DFT results

DFT-LDA gives the (010) surface of PdNi3GeSi (P21/m) (7.5 Å film) a work function of 4.92 eV.
PBE+D3(BJ) predicts that the V$_\text{S}^{×}$ defect (next to 3 W) in WMoS$_2$Te$_2$ (No. 156) (24-atom cell, chemical potentials of the pure elements) has a defect formation energy of 3.92 eV.